Computed values

transition-state theory on rev-vdW-DF2//r2SCAN+rVV10 run on bare Cu(111), 1-hexene adsorbed, 0.88 nm² cell, gas at 10 Pa (remark: this method missed its lab check on desorption) finished: log10 θ_mol,eq (fractional, non-reactive) at 250 °C = -7.4
HSE06 on r2SCAN geometries run on a-InGaZnO4 at a low density of 4.75 g/cm³, O atom (bonded to 1 Ga and 2 Zn; 3.91 Å from the defect) at interstitial H (charge -1; as a hydroxyl; nearest metals Ga at 2.5 Å, Zn at 2.5 Å, Ga at 2.9 Å, Zn at 2.9 Å and Zn at 3.2 Å) (remark: such values missed their lab check; a learned potential made the glass; metals trap two of the electrons, and in HSE06 such forms are almost never as stable as charge +1; includes a lasting rearrangement of the glass) finished: ¹⁷O NMR quadrupolar coupling parameter C_Q = -5.55 MHz